Computed values

rVV10 predicts that HgB2C8N8 (space group P-3m1) (+3% biaxial strain in the (0001) plane, other dimensions held) has a lowest optical phonon at the zone centre (negative if imaginary) of 48.96 cm⁻¹.
DFT (PBEsol) gives Au₂Al₂SeS₃ (space group P1, #1) a bulk modulus of 80 GPa.
HLE17 predicts that In₂SSe₂ (space group Imm2, #44) (remark: doubtful) has a hole mass (harmonic mean over directions) of 1.721 m_e.
DFT (r2SCAN) predicts that Mn₆InGaC₂ (space group Fm3̄m, #225) (ε_[001] = -1%, uniaxial) has a lowest optical phonon at the zone centre (negative if imaginary) of 106.0 cm⁻¹.